DFT results

formula  case  method  remark  result
Ru(0001), with a quarter layer of O in hcp hollows (2×2)  reaction MoCl5 → MoCl4* + Cl* at a full inhibitor layer of (dimethylamino)trimethylsilane (bound by SiMe3(NMe2) → SiC3H9* + C2H6N*; 1.1 per nm²), 1.76 nm² cell  r2SCAN+rVV10  the inhibitors move aside, over an unknown barrier  reacting Mo–Cl bond distance at the saddle point 2.98 Å; reacting Mo–O bond distance at the saddle point 2.05 Å; reacting Cl–Ru bond distance at the saddle point 2.86 Å
amorphous HfO₂ with 6.7×10¹⁴ OH/cm²  reaction O-H* + Hf(NMe2)4 → O-Hf(NMe2)3* + HNMe2 (Hf(NMe2)4 = tetrakis(dimethylamido)hafnium) at a full inhibitor layer of benzoic acid (bound by PhCOOH + OH* → C7H5O2* + H2O; 5.0 per nm²), less one molecule per cell,, surface cell area 1.19 nm²  r2SCAN+rVV10  a surface atom is drawn up, over an unknown barrier; an unconfirmed saddle; one patch of a glass that a learned potential made; the inhibitors move aside, over an unknown barrier  reacting H–N bond distance at the saddle point 1.39 Å; reacting Hf–O bond distance at the saddle point 2.35 Å; reacting O–H bond distance at the saddle point 1.13 Å; reacting Hf–N bond distance at the saddle point 2.28 Å